{"formula": "low-density amorphous InGaZnO4 (5.53 g/cm³)", "case": "O atom (bonded to 3 Ga; 2.76 Å from the defect) at an O vacancy (charge 0; the missing O was bonded to 1 In and 2 Ga; nearest metals Ga at 1.6 Å, In at 1.7 Å, Ga at 2.5 Å, Zn at 3.0 Å and Ga at 3.5 Å)", "xc": "HSE06 on r2SCAN geometries", "remark": "such values missed their lab check; a learned potential made the glass", "quadrupole coupling C_Q of ¹⁷O [MHz]": 5.24}
{"formula": "amorphous SiO2 with 4.1 OH per nm²", "case": "band of the symmetric C-H stretch of CH3 bonded to C (mixed with the antisymmetric C-H stretch of CH3 bonded to N; one mode per cell) at the reacting site after the step O-H* + O-Hf(NEtMe)3* → (O)2Hf(NEtMe)2* + HNEtMe (earlier: Hf(NEtMe)4 binds at O-H and loses NEtMe as HNEtMe), 1.5 nm² cell", "xc": "PBEsol", "remark": "such values missed their lab check in r2SCAN+rVV10; one small patch, and a learned potential made the glass; the product may have lower forms", "harmonic wavenumber [cm-1]": 2953}
{"formula": "HBr on Ru(0001) with one hcp-hollow O per four surface Ru atoms in a (2×2) arrangement", "case": "molecular adsorbate, areal density 0.99 nm⁻²", "xc": "r2SCAN+rVV10", "remark": "at best metastable, as a reacted form is lower in r2SCAN+rVV10", "net Bader charge on the adsorbate [e]": 0.11, "work function change on adsorption [eV]": -0.44}
{"formula": "t-ZrO2 (110) slab in vacuum (P42/nmc, 8 cation layers)", "case": "Miller indices referred to a 3.6 × 3.6 × 5.2 Å cell, 2 H2O adsorbed per 26 Å² surface cell on each side", "xc": "LDA on r2SCAN+rVV10 geometries", "remark": "not checked against measurements; sensitive to the arrangement of H", "magnitude of the difference between its faces' vacuum levels [eV]": 0.00}
{"formula": "Ta_2 on unpassivated Ge(100) p(2×2) (buckled-dimer reconstruction)", "case": "lowest-energy structure found, surface reactions included", "xc": "r2SCAN+rVV10", "remark": "this method missed its lab check; may include a change of the surface itself; it reacts with the surface, and a lower structure may well be missing", "binding energy per atom against isolated adatoms (positive if bound) [eV]": 0.15, "energy per atom relative to the bulk metal [eV]": 1.37, "binding energy per atom against free atoms (positive if bound) [eV]": 6.94}
{"formula": "gallium nitride", "case": "F-H pair (F_i–H_i), charge 0, Cs symmetry, atom: the defect's H, with 1 N as neighbours", "xc": "r2SCAN", "on-site force constant (stiffest axis, with all other atoms held) [eV/Å²]": 44.1, "on-site force constant (middle axis, with all other atoms held) [eV/Å²]": 3.74, "on-site force constant (softest axis, with all other atoms held) [eV/Å²]": 1.92, "harmonic zero-point energy with H less that with D [meV]": 91}
{"formula": "antimony substituting for silicon at the Σ5 (310)[001] symmetric tilt grain boundary in fluorite CoSi2", "case": "one Si atom replaced by solute per 0.89 nm² of GB, 1.9 Å from the boundary plane", "xc": "r2SCAN", "remark": "not checked against measurements", "segregation energy from a substitutional site in bulk CoSi2 (negative if bound) [eV]": -0.52}
{"formula": "gas-phase reaction MoI4 → MoI3 + I", "xc": "RPBE//PBE0-D3(BJ)", "remark": "not checked against measurements", "reaction enthalpy at 298 K [kJ/mol]": 208.4}
{"formula": "amorphous In-Ga mixed oxide with a molar In-to-Ga ratio of 1:5", "case": "nearest metal to an H on metal at an O vacancy holding two H (charge 0)", "xc": "LAK on r2SCAN geometries", "remark": "such values missed their lab check; a learned potential made the glass", "size of the quadrupole coupling C_Q of ⁷¹Ga (mean over 4 sites where that is Ga) [MHz]": 25.9, "size of the quadrupole coupling C_Q of ⁷¹Ga (lowest of 4 sites where that is Ga) [MHz]": 13.6, "size of the quadrupole coupling C_Q of ⁷¹Ga (highest of 4 sites where that is Ga) [MHz]": 34.3, "scatter (1σ) of the size of the quadrupole coupling C_Q of ⁷¹Ga (over 4 sites where that is Ga) [MHz]": 8.8}
{"formula": "initially bare Si0.5Ge0.5(100), with buckled dimers (p(2×2)), after adsorbing 9.8 Br per nm²", "case": "reaction Br(g) → Br(surface), 1.23 nm^2 surface supercell", "xc": "rev-vdW-DF2//r2SCAN+rVV10", "remark": "r2SCAN+rVV10 missed its lab check on metals; a rebuilt layer, which a real surface needn't reach; one random arrangement of the alloy", "mean reaction energy (from zero up to this coverage) [eV]": -2.80}
{"formula": "180° domain boundary on (10-10) in wurtzite InN", "case": "zigzag IDB*", "xc": "LDA on r2SCAN+rVV10 geometries", "remark": "not checked against measurements; one structure has almost no gap", "wall energy [mJ/m²]": 226.7, "barrier for the whole wall to move one step [mJ/m²]": 377.3}
{"formula": "non-crystalline Si3N4 with 4.3 surface NH2 and 4.3 surface NH per square nanometer", "case": "Mo(CO)6 adsorbed on a full inhibitor layer of CF3COOH (bound by CF3COOH + NH2* → C2O2F3* + NH3; 3.4 per nm²), simulation cell cross-section 1.16 nm²", "xc": "r2SCAN+rVV10", "remark": "not checked against measurements; one patch of a glass that a learned potential made; the slab has a lower form", "molecular adsorption energy (negative if bound) [eV]": -0.69}